DFT results

According to r²SCAN, Pd2Sn2Y (P4/nmm) has an electrons per atom (filled shells, Sn 5p) of 2.8 and a band centre from the Fermi level (filled shells, Sn 5p) of -3.19 eV. At the r2SCAN+rVV10 level, Bi2Se4Sn (R-3m) shows an electrons per atom (filled shells, Se 4p) of 4.5 and a band centre from the valence band top (filled shells, Se 4p) of -2.67 eV. According to r²SCAN, HfSc3Zn8 (P3m1) has an electrons per atom (filled shells, Sc 3d) of 2.2, a band centre from the Fermi level (filled shells, Sc 3d) of -1.48 eV, an electrons per atom (filled shells, Hf 5d) of 3.7, a band centre from the Fermi level (filled shells, Hf 5d) of -1.67 eV, an electrons per atom (filled shells, Zn 3d) of 9.9 and a band centre from the Fermi level (filled shells, Zn 3d) of -7.43 eV. According to r²SCAN, Ni4Y3Zn7 (C2/m) has an electrons per atom (filled shells, Y 4d) of 2.6, a band centre from the Fermi level (filled shells, Y 4d) of -2.40 eV, an electrons per atom (filled shells, Ni 3d) of 9.0, a band centre from the Fermi level (filled shells, Ni 3d) of -1.73 eV, an electrons per atom (filled shells, Zn 3d) of 9.9 and a band centre from the Fermi level (filled shells, Zn 3d) of -7.38 eV. According to r²SCAN, Ag2CdSiO4 (I-4) has an electrons per atom (filled shells, O 2p) of 5.2 and a band centre from the valence band top (filled shells, O 2p) of -3.75 eV. According to r²SCAN, Zr2Ir2SbAs (Pm) has an electrons per atom (filled shells, Sb 5p) of 3.5, a band centre from the valence band top (filled shells, Sb 5p) of -3.59 eV, an electrons per atom (filled shells, As 4s) of 1.6, a band centre from the valence band top (filled shells, As 4s) of -11.47 eV, an electrons per atom (filled shells, As 4p) of 3.7 and a band centre from the valence band top (filled shells, As 4p) of -3.64 eV. At the r²SCAN level, HfPV (Pnma) shows an electrons per atom (filled shells, Hf 5d) of 3.3, a band centre from the Fermi level (filled shells, Hf 5d) of -3.04 eV, an electrons per atom (filled shells, V 3d) of 4.1, a band centre from the Fermi level (filled shells, V 3d) of -2.02 eV, an electrons per atom (filled shells, P 3p) of 3.7 and a band centre from the Fermi level (filled shells, P 3p) of -5.01 eV. According to r²SCAN, Ca2Pt3RuSi4 (P-4m2) has an electrons per atom (filled shells, Ru 4d) of 7.6, a band centre from the Fermi level (filled shells, Ru 4d) of -2.54 eV, an electrons per atom (filled shells, Pt 5d) of 9.0, a band centre from the Fermi level (filled shells, Pt 5d) of -4.53 eV, an electrons per atom (filled shells, Si 3p) of 3.0 and a band centre from the Fermi level (filled shells, Si 3p) of -4.04 eV. According to r2SCAN+U, CrFO4P (C2/c) has an electrons per atom (filled shells, F 2p) of 5.6 and a band centre from the valence band top (filled shells, F 2p) of -4.21 eV. According to r²SCAN, La2RhCuZn4 (Amm2) has an electrons per atom (filled shells, La 5d) of 2.7, a band centre from the Fermi level (filled shells, La 5d) of -2.39 eV, an electrons per atom (filled shells, La 4f) of 0.2, a band centre from the Fermi level (filled shells, La 4f) of -1.62 eV, an electrons per atom (filled shells, Rh 4d) of 8.6 and a band centre from the Fermi level (filled shells, Rh 4d) of -2.42 eV. At the r²SCAN level, Y2Pd9Sb (P4/mmm) shows an electrons per atom (filled shells, Sb 5p) of 3.0 and a band centre from the Fermi level (filled shells, Sb 5p) of -4.97 eV. At the r²SCAN level, La5GaSn2 (I4/mcm) shows an electrons per atom (filled shells, Ga 4p) of 2.1, a band centre from the Fermi level (filled shells, Ga 4p) of -1.12 eV, an electrons per atom (filled shells, Sn 5s) of 1.4, a band centre from the Fermi level (filled shells, Sn 5s) of -6.97 eV, an electrons per atom (filled shells, Sn 5p) of 3.0 and a band centre from the Fermi level (filled shells, Sn 5p) of -1.65 eV. According to r²SCAN, barium gallate (Ama2) has an electrons per atom (filled shells, O 2p) of 5.1 and a band centre from the valence band top (filled shells, O 2p) of -1.54 eV. At the r2SCAN+rVV10 level, LaPd2Sb2Sr (P6_3/mmc) shows an electrons per atom (filled shells, La 5d) of 2.0, a band centre from the Fermi level (filled shells, La 5d) of -2.28 eV, an electrons per atom (filled shells, La 4f) of 0.2, a band centre from the Fermi level (filled shells, La 4f) of -1.42 eV, an electrons per atom (filled shells, Pd 4d) of 9.4 and a band centre from the Fermi level (filled shells, Pd 4d) of -2.76 eV. According to r²SCAN, AuHfNSc2 (P4/mmm) has an electrons per atom (filled shells, Sc 3d) of 1.8, a band centre from the Fermi level (filled shells, Sc 3d) of -2.03 eV, an electrons per atom (filled shells, Hf 5d) of 2.8, a band centre from the Fermi level (filled shells, Hf 5d) of -2.23 eV, an electrons per atom (filled shells, Au 5d) of 9.5 and a band centre from the Fermi level (filled shells, Au 5d) of -4.60 eV. At the r2SCAN+rVV10 level, C11H13N5O4 (P2_1) shows an electrons per atom (filled shells, N 2p) of 3.6 and a band centre from the valence band top (filled shells, N 2p) of -4.50 eV. According to r²SCAN, CaYNi4P4 (P4/mmm) has an electrons per atom (filled shells, Y 4d) of 2.3, an electrons per atom (filled shells, Ni 3d) of 8.9, a band centre from the Fermi level (filled shells, Ni 3d) of -2.41 eV, an electrons per atom (filled shells, P 3p) of 3.9 and a band centre from the Fermi level (filled shells, P 3p) of -5.06 eV. According to r2SCAN+U, Cr2O8P2Zn (C2/c) has an electrons per atom (filled shells, Zn 3d) of 9.9, a band centre from the valence band top (filled shells, Zn 3d) of -6.96 eV, an electrons per atom (filled shells, Cr 3d) of 4.4, a band centre from the valence band top (filled shells, Cr 3d) of -1.98 eV, an electrons per atom (filled shells, P 3p) of 1.1 and a band centre from the valence band top (filled shells, P 3p) of -7.79 eV. At the r²SCAN level, Ga4Sc3Zn2 (C2/m) shows an electrons per atom (filled shells, Ga 4p) of 2.7 and a band centre from the Fermi level (filled shells, Ga 4p) of -3.07 eV. At the r²SCAN level, AuCHf2 (P6_3/mmc) shows an electrons per atom (filled shells, Hf 5d) of 2.9, a band centre from the Fermi level (filled shells, Hf 5d) of -2.96 eV, an electrons per atom (filled shells, Au 5d) of 9.5, a band centre from the Fermi level (filled shells, Au 5d) of -4.87 eV, an electrons per atom (filled shells, C 2p) of 3.4 and a band centre from the Fermi level (filled shells, C 2p) of -3.47 eV. According to r2SCAN+rVV10, AuPS4 (P-1) has an electrons per atom (filled shells, Au 5d) of 9.1, a band centre from the valence band top (filled shells, Au 5d) of -4.65 eV, an electrons per atom (filled shells, P 3p) of 2.8, an electrons per atom (filled shells, S 3p) of 4.5 and a band centre from the valence band top (filled shells, S 3p) of -3.00 eV. At the r²SCAN level, AgIrNSr2 (P4/mmm) shows an electrons per atom (filled shells, Ir 5d) of 7.8, a band centre from the Fermi level (filled shells, Ir 5d) of -2.90 eV, an electrons per atom (filled shells, Ag 4d) of 9.9, a band centre from the Fermi level (filled shells, Ag 4d) of -5.00 eV, an electrons per atom (filled shells, N 2p) of 4.3 and a band centre from the Fermi level (filled shells, N 2p) of -5.06 eV. According to r²SCAN, LiErSn (P63mc) has an electrons per atom (filled shells, Er 5d) of 2.0, a band centre from the Fermi level (filled shells, Er 5d) of -1.92 eV, an electrons per atom (filled shells, Sn 5s) of 1.4, a band centre from the Fermi level (filled shells, Sn 5s) of -7.35 eV, an electrons per atom (filled shells, Sn 5p) of 3.5 and a band centre from the Fermi level (filled shells, Sn 5p) of -1.90 eV. According to r²SCAN, Ag3Ba3Pt2 (Cmcm) has an electrons per atom (filled shells, Ba 5p) of 6.0, a band centre from the Fermi level (filled shells, Ba 5p) of -13.82 eV, an electrons per atom (filled shells, Pt 5d) of 9.5, a band centre from the Fermi level (filled shells, Pt 5d) of -2.26 eV, an electrons per atom (filled shells, Ag 4d) of 9.9 and a band centre from the Fermi level (filled shells, Ag 4d) of -4.82 eV.